Simulation summary

Calculations on HfTa2C2 [R-3m] with PBEsol yield a shear modulus of 168 GPa and a Young's modulus of 415 GPa.
Calculations on orthorhombic MgIn2Se2S2 [Imma] with r²SCAN+rVV10 yield a binding energy of a hydrogen-like acceptor of 99.5 meV, an orbital radius of a hydrogen-like acceptor of 5.1 Å, a binding energy of a hydrogen-like donor of 8.9 meV, an orbital radius of a hydrogen-like donor of 57.9 Å and a static permittivity that screens a point charge of 13.9.
Calculations on the (112) facet of tetragonal TiGaAl2 [I4/mmm] with r2SCAN yield a surface energy of 1.56 J/m2.
With r²SCAN+rVV10, we obtain for the (134) facet of orthorhombic SrSn2Se5 [Cmcm] a surface energy of 0.50 J/m2.
Calculations on Ni4SiO6 [Pmma] with r²SCAN+U yield a magnetic moment of 0.00 μB/atom.
Calculations on orthorhombic FeCo2Si3 [P2_12_12_1] with r2SCAN yield a formation energy of -0.42 eV/atom.
Calculations on ZrSe2 [Cmcm] with r²SCAN+rVV10 yield a volume of 26.8 Å³/atom.
Calculations on the (001) facet of orthorhombic BaNi2P4 [Cccm] (NSP calculation) with PBEsol yield a work function of 2.96 eV.
With r2SCAN, we obtain for a dilute O solute in monoclinic Sc4TaC4 [C2/m] a change of volume by one atom of O on C's site of -4.1 Å³.
With r2SCAN, we obtain for cubic Cd4Zn12Se15 [I-43m] a density of 5.52 g/cm³, an energy above competing phases of 28 meV/atom and a cohesive energy of 2.71 eV/atom.
With PBEsol, at the excited state's structure, we obtain for tetragonal CaGd2Al4SiO12 [I4_1/acd] (site: Ca) a depth of Ce³⁺'s 5d level below the conduction band of 1.19 eV.
Calculations on monoclinic Tl2Ti5O11 [C2/m] with r²SCAN+U+rVV10 yield a volume of 12.7 Å³/atom.